Formula & Symmetry & Functional & Remark & Result \\
\hline
ZnAlSn & P4/nmm & r²SCAN & - & E$_{f}$ 0.14 eV per atom \\
Hf$_{2}$Co$_{12}$Si$_{7}$ & P$\bar{6}$ & r²SCAN & metallic, and in good metals electrons carry most of the heat & B/G 2.16; longitudinal sound velocity 6.40 km/s; transverse acoustic velocity 3.42 km/s; average acoustic velocity 3.82 km/s; Debye temp. 500 K; amorphous limit of the lattice thermal conductivity 1.4 W/m-K \\
La5ON4 & Immm & r²SCAN & - & σ$_{abs}$/V for a small spherical nanoparticle in water at λ = 400–700 nm 8.5 μm²/μm³; σ$_{abs}$/V for a small spherical nanoparticle in water at λ = 700–1350 nm 20 μm²/μm³ \\
tetragonal TlInTe$_{2}$ & - & r2SCAN+rVV10 & - & occupation n_5s per Te atom 1.7; Te 5s-band center vs. VBM (occupied states) -10.75 eV; occupation n_5p per Te atom 4.3; Te 5p-band center vs. VBM (occupied states) -2.18 eV \\